First-principles data

RuSi2 (space group Cmce) | r2SCAN meta-GGA | volume per atom: 13.9 A^3/atom